Simulation summary

DFT-r2SCAN predicts that 189Os Mössbauer spectroscopy of CaOsSi in #129 has an Os IS (vs. 189Ir source) of 0.18 mm/s, a quadrupole coupling eQV_zz at the Os site of 23.30 mm/s, a principal EFG component Vzz at the Os site of 32.7 ×10²¹ V/m² and an asymmetry parameter η of the Os EFG tensor of 0.00.